ωB97M-V//r2SCAN+rVV10 run on a-HfO2 with 6.7 F/nm², reaction F* + Hf(MeCp)2Me(OMe) → OMe* + Hf(MeCp)2MeF (Hf(MeCp)2Me(OMe) = methoxo(methyl)bis(methylcyclopentadienyl)hafnium), 1.19 nm² supercell (remark: r2SCAN+rVV10 missed its lab check on barriers; one patch of a glass that a learned potential made; the saddle may be that of another motion; the slab has a lower form) finished: activation barrier (from the adsorbed state) = 0.96 eV, transition-state energy (relative to the separated reactants) = -1.22 eV